Within MACE-MPA-0 (machine-learned potential), monoclinic Y5CsS8 [C2/m] is found to have a bulk modulus of 35 GPa. Within r2SCAN meta-GGA, tetragonal Al3PAs2 [I-4m2] is found to have a bulk modulus of 81 GPa.